{"formula": "HCOOH on the rutile TiO2 (110) surface, bare", "case": "non-dissociative adsorption, θ = 0.87 nm⁻²", "xc": "RPBE-D3//r2SCAN+rVV10", "remark": "depends on the slab's thickness; at best metastable, as a reacted form is lower in r2SCAN+rVV10", "adsorption energy E_ads (negative = exothermic) [eV]": -1.04}
{"formula": "reaction NiI* → Ni* + I* on Ni-terminated δ-Ni2Si(100) (axes b < a < c)", "xc": "RPBE//rev-vdW-DF2", "remark": "no saddle was found on the path", "E_max(proposed path) − E(adsorbed reactant) [eV]": 0.67}
{"formula": "monoclinic hafnium(IV) oxide", "case": "titanium at an interstitial site, M_tot = 0 μ_B at q = +2, M_tot = 1 μ_B at q = +1", "xc": "HISS + one-dimensional multiphonon theory with HSE06 coupling", "remark": "the spin is unsure; a lower electronic state was found; other routes probably dominate; depends on where the coupling is taken; such values missed their lab check badly, and real capture can be far faster", "direct NMP electron capture cross section, 300 K, charge state +2 [cm²]": 1.6e-19}
{"formula": "SiO2/GaN(1-100) interface with a nearby oxygen vacancy", "case": "1.4 Å deep in the a-SiO2 layer measured from interface 2, bonded to 2 Si", "xc": "hybrid DFT (HSE06)", "remark": "one site in one model", "spin-only total magnetic moment of the supercell, charge state 0 [μ_B]": 0.00, "shortest Si-Si distance across the vacancy in charge state 0 [angstrom]": 2.48}
{"formula": "tungsten silicide", "sg": "I4/mmm", "case": "Li dissolved, rich limits from the elemental reference phases or the onset of spontaneous vacancy formation, neglecting secondary compound phases", "xc": "RPBE on r2SCAN geometries", "remark": "the same calculation in r2SCAN missed its lab check; may not be converged with the cell's size; this route is in doubt", "equilibrium Ea for Si-vacancy-assisted diffusion from the ground-state site, W-rich [eV]": 2.15, "equilibrium activation energy for diffusion by the Si vacancy mechanism, relative to its most stable site (Si-rich limit) [eV]": 2.60}
{"formula": "Cu substituting for Si at the Σ5 (310)[001] symmetric tilt grain boundary in fluorite NiSi2", "case": "0.92 nm² per solute atom", "xc": "DFT (r2SCAN)", "remark": "not checked against measurements; the fracture surfaces are metastable; the cut leaves faces that lie above the crystal's plain ones", "Rice-Wang ΔW_sep per solute, most favorable free-surface site on either side of the fracture (< 0 embrittling) [eV]": -0.24, "change in the Griffith work of interfacial separation due to the solute (most stable site on either fracture surface) [J/m^2]": -0.04, "free-surface segregation energy ΔE_seg^FS in NiSi2, relative to the solute on a substitutional bulk site, for the most stable site on either fracture surface (negative = segregation favored) [eV]": 0.17}
{"formula": "InGaZnO4 in the amorphous state", "case": "O atom (bonded to 2 In and 1 Ga; 2.74 Å from the defect) at an O vacancy (charge +2; the missing O was bonded to 1 In, 1 Ga and 1 Zn; nearest metals In at 2.1 Å, Ga at 2.3 Å, Zn at 2.4 Å, In at 3.0 Å and In at 3.4 Å)", "xc": "HSE06 on r2SCAN geometries", "remark": "such values missed their lab check; a learned potential made the glass", "oxygen-17 quadrupolar coupling C_Q [MHz]": 3.14}
{"formula": "isolated neutral Si–Pb atom pair", "case": "lowest-lying state found, central collision (b = 0), energy in the centre-of-mass frame", "xc": "scalar-relativistic LDA", "remark": "not checked against measurements; lacks spin-orbit coupling, which matters here", "classical turning point at 1 eV [angstrom]": 1.816, "classical turning point at 3 eV [angstrom]": 1.731, "classical turning point at 10 eV [angstrom]": 1.561, "classical turning point at 30 eV [angstrom]": 1.339, "classical turning point at 100 eV [angstrom]": 1.066}
{"formula": "amorphous SiO2 with 4.1 OH per nm²", "case": "reaction O-H* + Ru(dmpd)2 → O-Ru(dmpd)* + Hdmpd (Ru(dmpd)2 = bis(2,4-dimethylpentadienyl)ruthenium) at a full inhibitor layer of bis(dimethylamino)dimethylsilane (bound by SiMe2(NMe2)2 + H* → SiC4H12N* + C2H7N; 2.1 per nm²), 1.45 nm² cell", "xc": "r2SCAN+rVV10", "remark": "not checked against measurements; from a constrained structure, not a true saddle; one patch of a glass that a learned potential made; the slab has a lower form", "transition-state level, with the zero of energy at the separated reactants [eV]": 0.90, "reaction barrier from the adsorbed state [eV]": 1.77, "inhibitor-induced shift in transition-state energy (inhibited minus uninhibited surface, each at its best site) [eV]": 0.80}
{"formula": "an O vacancy near the interface of monoclinic HfO2(001) on amorphous SiO2", "case": "3.5 Å into the monoclinic HfO2 from interface 2, at a site bonded to 3 Hf, Fermi level at the VBM of monoclinic HfO2, against O2 molecules", "xc": "DFT (r2SCAN)", "remark": "one site in one model; the defect moves or rebonds away from this site; not checked against measurements", "E_form(q = +2) [eV]": 0.21}
{"formula": "wurtzite zinc monoxide", "sg": "P63mc", "case": "manganese on the zinc site", "xc": "DD-RSH-CAM", "shortest Mn–O bond length, q = +2 [angstrom]": 1.76, "displacement of Mn from the lattice site in charge state +2 [angstrom]": 0.07, "shortest Mn–O bond length, q = +1 [angstrom]": 1.88, "displacement of Mn from the lattice site in charge state +1 [angstrom]": 0.04, "shortest Mn–O bond length, q = 0 [angstrom]": 2.03, "displacement of Mn from the lattice site in charge state 0 [angstrom]": 0.00}
{"formula": "HexSH adsorbed on bare Cu(111)", "case": "non-dissociative adsorption, θ = 0.67 nm⁻²", "xc": "rev-vdW-DF2", "remark": "the same calculation in r2SCAN+rVV10 missed its lab check", "adsorption energy E_ads (negative = exothermic) [eV]": -1.14}
{"formula": "Si substituting for Ni at the coincidence interface of NiAl(110) with Ru(0001)", "case": "one solute atom per 0.93 nm², matched at 8:15 surface cells, rotated by 30°, Ru strained by -0.2% and -2.2%", "xc": "DFT (r2SCAN)", "remark": "not checked against measurements; an idealized interface, with no sites tried inside the Ru", "segregation energy at the most stable site, relative to a substitutional site in bulk NiAl (negative = favorable segregation) [eV]": -1.97}
{"formula": "4H-carborundum", "sg": "P63mc", "case": "pair made of boron on the carbon site and boron on the carbon site, 4H polytype, charge -1, spin 1/2, on the quasi-cubic site of C and the quasi-cubic site of C, about Cs symmetry, nucleus: Si with 3 C at 1.89 to 1.90 Å and 1 B at 1.92 Å, 1.92 Å from the atom with the most spin, mean of 2 alike", "xc": "hybrid DFT (HSE06)", "spin-up minus spin-down electron count in the atom's Voronoi cell [electrons]": 0.002, "atomic s spin population ρs (PAW sphere) [electrons]": -0.002, "p-orbital spin population in the atom's PAW sphere [electrons]": -0.003, "integrated d spin density inside the atomic PAW sphere [electrons]": 0.003}
{"formula": "β-Si3N4(0001), surface coverage 6.0 NH2 nm⁻² and 6.0 NH nm⁻²", "case": "reaction N-SiCl3* + NH3 → N-SiCl2(NH2)* + HCl (co-reactant's ligand exchange; following N-H* + SiCl4 → N-SiCl3* + HCl; the grafted Si is bonded to one NH of the surface), lateral cell area of 1.50 nm²", "xc": "ωB97M-V//r2SCAN+rVV10", "remark": "not checked against measurements", "adsorption energy before reaction, E(adsorbed) − E(separated) [eV]": -0.34, "reaction energy after desorption of the gaseous product, relative to the separated reactants [eV]": 0.26, "reaction energy to the adsorbed product state, referenced to the separated reactants, before desorption [eV]": -0.76, "E_des of the gaseous product [eV]": 1.01}
{"formula": "pristine Mo(110)", "case": "reaction BuSH → C4H9S* + H* (BuSH = butanethiol), slab cell with a surface area of 1.12 nm²", "xc": "optB88-vdW//r2SCAN+rVV10", "remark": "not checked against measurements", "energy change of reaction from isolated reactants to adsorbed products [eV]": -3.40}
{"formula": "the gas-phase dissociation Ni(NMe2)2 → Ni(NMe2) + NMe2", "xc": "r2SCAN-D4//ωB97X-D3(BJ)", "remark": "not checked against measurements; a ground state's spin is unsure", "BDE(0 K) [eV]": 2.92}
{"formula": "HBr(ads) on clean Ru(0001)", "case": "non-dissociative adsorption, θ = 0.99 nm⁻²", "xc": "r2SCAN+rVV10", "remark": "at best metastable, as a reacted form is lower in r2SCAN+rVV10", "adsorbate charge state from Bader charge analysis (net charge, electron gain negative) [e]": 0.07, "adsorption-induced work function change [eV]": -0.58}
{"formula": "W on Pd's site in amorphous Pd80Si20", "case": "mean over sites", "xc": "DFT (r2SCAN)", "remark": "not checked against measurements; a learned potential made the glass", "E_f of the substitutional defect relative to bulk W and bulk Pd [eV]": 1.72}
{"formula": "Mn at the Σ5 (310)[001] symmetric tilt grain boundary in fcc Rh", "case": "substituting for Rh, 1.09 solute atoms per nm²", "xc": "PBEsol + Landauer transport", "remark": "the same calculation in r2SCAN missed its lab check on pure metals' clean boundaries; what a magnetic solute adds depends strongly on the functional; may not be converged", "spin-up RA product [fΩ m²]": 1.08, "spin-down resistance-area product [fΩ m²]": 1.05}
{"formula": "the aqueous reaction H2O2 + GeH2F(SiH3) → H2O + GeHF(OH)(SiH3)", "case": "undissociated molecules at 1 mol/L in pure water, no explicit solvent", "xc": "ωB97M-V/C-PCM//B3LYP-D4", "remark": "checked against only a few measurements", "reaction Gibbs energy ΔrG at 25 °C [kJ/mol]": -372.7}
{"formula": "amorphous mixed oxide of indium, gallium and zinc in the atomic proportions 4:2:3", "case": "O atom (bonded to 1 In and 2 Ga; 3.78 Å from the defect) at an O vacancy holding two H (charge 0; as two H on metals; the missing O was bonded to 3 In; nearest metals In at 2.0 Å, In at 2.2 Å, In at 2.3 Å, Ga at 3.0 Å and Zn at 3.1 Å)", "xc": "DFT (r2SCAN)", "remark": "such values missed their lab check; a learned potential made the glass", "oxygen-17 quadrupolar coupling C_Q [MHz]": 5.11, "quadrupolar asymmetry": 0.34}
{"formula": "a single Cu adatom on Ir(111) under 3% of biaxial tension", "xc": "RPBE", "remark": "not checked against measurements", "minimum activation energy for surface diffusion by hopping [eV]": 0.135}
{"formula": "the reaction CH3CH2CH2* → CH3CHCH2* + H* on N/Ti-terminated TiN(100)", "xc": "r2SCAN+rVV10//rev-vdW-DF2", "remark": "not checked against measurements", "reaction energy for separately adsorbed reactants and products [eV]": 0.78}
{"formula": "a-InGaO (In:Ga = 2:1)", "case": "In atom (neighbours O at 2.11, 2.15, 2.18, 2.20 and 2.21 Å; nearest metal In at 3.13 Å; 2.14 Å from the defect) at an O vacancy (charge +1; the missing O was bonded to 3 In and 1 Ga; nearest metals In at 1.9 Å, In at 2.1 Å, Ga at 2.2 Å, In at 2.7 Å and Ga at 3.3 Å)", "xc": "LAK on r2SCAN geometries", "remark": "a learned potential made the glass; this form is never the stable one in HSE06", "s contribution to the local spin moment in the PAW sphere [electrons]": 0.027, "p-orbital spin population in the atom's PAW sphere [electrons]": 0.033, "on-site d spin population (PAW sphere) [electrons]": 0.013}
{"formula": "HF adsorbate on a clean MgO(100) substrate", "case": "coverage 0.71 per nm², reacted: split into F (on Mg) and H (on O), 1 F-H bond opened", "xc": "HSE06-D3//r2SCAN+rVV10", "remark": "not checked against measurements", "E_ads for reactive adsorption from the gas phase (negative if exothermic) [eV]": -1.10}
{"formula": "gas-phase dissociative ionization e⁻ + HfCl(OMe) → Hf(OMe)⁺ + Cl + 2 e⁻", "xc": "ωB97M-V//ωB97X-D3(BJ)", "remark": "not checked against measurements; the spin-orbit correction may lower a closed shell slightly too much", "Eth (thermochemical, 0 K) [eV]": 11.35}
{"formula": "elemental tantalum", "sg": "Im-3m", "case": "tensile axis ∥ [221], all other σij = 0", "xc": "DFT (r2SCAN)", "stored elastic energy at 15% elongation [meV atom⁻¹]": 166.6, "stored elastic energy at 17.5% elongation [meV atom⁻¹]": 213.9, "stored elastic energy at 20% elongation [meV atom⁻¹]": 266.7}
{"formula": "c-elemental silicon", "case": "germanium at an interstitial site, M_tot = 0 μ_B at q = +2, M_tot = 1 μ_B at q = +1", "xc": "hybrid DFT (HSE06)", "remark": "one charge is never the lowest (negative U); from an extrapolated curve; such values missed their lab check", "lattice relaxation energy in charge state +1, starting from the relaxed structure of charge state +2 [eV]": 0.15, "S (q = +1, from the q = +2 geometry)": 13}
{"formula": "conversion of Al(iPr2AMD)(CH3)2* to Al(CH3)2* and iPr2AMD* on NiAl(110) with both Al and Ni in the terminating layer", "case": "iPr-amd: N,N'-diisopropylacetamidinate", "xc": "optB88-vdW//rev-vdW-DF2", "remark": "this method puts whole depositions too far uphill", "reaction energy for separately adsorbed reactants and products [eV]": -0.11}
{"formula": "reaction [MoO2(OH)2(H2O)](aq) ⇌ [MoO3(OH)]⁻(aq) + H2O + H⁺(aq)", "xc": "ωB97M-V/SMD//B3LYP-D4 with no outer waters and a literature proton hydration energy", "remark": "this method missed its lab check; the method's mean absolute error on like measurements is 4.1 log units", "dissociation constant (pKa, 25 °C)": -2.4, "standard Gibbs free energy of reaction at 25 °C [kJ/mol]": -13.9}
{"formula": "amorphous Al2O3 surface bearing 7.2 OH groups per nm²", "case": "reaction acetone → acetone* (bound by its C and its O), surface cell area 1.11 nm², p = 10 Pa", "xc": "transition-state theory on r2SCAN+rVV10", "remark": "this method missed its lab check on sticking probabilities; a lower path may exist; one patch of a glass that a learned potential made; the slab has a lower form", "common logarithm of the rate coefficient for the reverse process (per second) at 250 °C": 6.7}